Simulation summary

tetragonal Ca2Ru3CoGe4 (No. 115), V_Ge^{0} (next to 1 Ge and 4 Ru), supercell size: 30 atoms; DFT-r2SCAN (remark: doubtful: the average over energy may be far from the value at the Fermi level itself, and can even change the other way); electronic density of states near the Fermi level (within about 0.4 eV): 0.541 states/eV per atom